ZrHf$_3$N$_2$ (Amm2) by r2SCAN meta-GGA → min. optical phonon freq. at Γ (imag. as negative) 28.06 cm-1
Ag$_3$Cd (P$\bar{6}$m2) by r2SCAN meta-GGA (remark: doubtful) → average Fermi velocity 12.17 10⁵ m/s
Ag3NiIn2 (Pm) by DFT-LDA (remark: doubtful) → density of states within about 0.4 eV of the Fermi energy 0.410 states/eV per atom
YZn2Ga2 (I4/mmm) by DFT (PBEsol) → calculated bandgap energy 0.00 eV